DD-RSH-CAM run on corundum (Al2O3), C interstitial (C_i) (remark: a lower state may be missing; the host's gap may be too wide; this method missed its lab check) finished: charge-state transition level (-1/-2) referenced to the VBM = 6.77 eV, charge-state transition level (-1/-2) under the CBM = 3.21 eV
DD-RSH-CAM run on cubic Y2O3, Ca incorporated on the Y sublattice (Ca_Y), site 8a, first coordination shell 6 × O, average site–O distance 2.28 Å (remark: a lower state may be missing; the host's gap may be too wide; this method missed its lab check) finished: charge-state transition level (+2/0) referenced to the VBM = 1.47 eV, charge-state transition level (+2/0) under the CBM = 5.61 eV, charge-state transition level (0/-1) referenced to the VBM = 1.90 eV, charge-state transition level (0/-1) under the CBM = 5.18 eV
DFT-HSE06 run on rutile MgF2 in P42/mnm, Sb on Mg's site (remark: the host's gap may be too narrow) finished: charge-state transition level (+1/0) referenced to the VBM = 6.74 eV, charge-state transition level (+1/0) under the CBM = 2.73 eV, charge-state transition level (0/-1) referenced to the VBM = 7.85 eV, charge-state transition level (0/-1) under the CBM = 1.62 eV, charge-state transition level (-1/-2) referenced to the VBM = 8.57 eV, charge-state transition level (-1/-2) under the CBM = 0.89 eV
DD-r2SCAN run on baddeleyite-type HfO2, N–Cu defect pair (N_O–Cu_i), energetically preferred configuration in each charge state (remark: its two charges lie on unlike sites or axes; not checked against measurements) finished: charge-state transition level (+1/0) referenced to the VBM = 2.85 eV, pressure coefficient of the (+1/0) transition level relative to the valence band maximum = 6 meV/GPa, pressure coefficient of the energy separation from the (+1/0) level up to the CBM = 2 meV/GPa
G₀W₀@r2SCAN + r2SCAN+rVV10 relaxation energies run on 2H-WSe2, Pd incorporated on the W sublattice (Pd_W) (remark: less sure for a partly filled d or f shell; a charge may not be stable; not converged with the cell's size; not checked against measurements) finished: charge-state transition level (-1/-2) referenced to the VBM = 1.49 eV
DFT-HSE06 run on rock-salt MgO, B–vacancy defect pair (B_Mg–Vac_O), energetically preferred configuration in each charge state (remark: not checked against measurements) finished: charge-state transition level (+2/+1) referenced to the VBM = 3.86 eV, pressure coefficient of the (+2/+1) transition level relative to the valence band maximum = -16 meV/GPa, pressure coefficient of the energy separation from the (+2/+1) level up to the CBM = 80 meV/GPa
DFT-HSE06 run on Si-I, substitutional Se impurity (Se_Si), net spin moment: 1 μB for charge +1, 0 μB for charge 0 finished: charge-state transition level (+1/0) referenced to the VBM = 0.90 eV, charge-state transition level (+1/0) under the CBM = 0.24 eV [measured: Si (Fd-3m): defect level below the conduction band 300 meV, or 0.3 eV (for Se, donor, thermal ionisation energy), defect level below the conduction band 0.3 eV (for Se, donor, neutral substitutional Se (B-center), DLTS)]
DFT-HSE06 run on B4C in Cm, interstitial Fe (remark: a lower state may be missing; less sure for a partly filled d or f shell; the host's gap may be too narrow; this method missed its lab check) finished: charge-state transition level (+2/+1) referenced to the VBM = 0.50 eV, charge-state transition level (+2/+1) under the CBM = 3.29 eV, charge-state transition level (+1/0) referenced to the VBM = 1.99 eV, charge-state transition level (+1/0) under the CBM = 1.81 eV, charge-state transition level (0/-1) referenced to the VBM = 3.01 eV, charge-state transition level (0/-1) under the CBM = 0.79 eV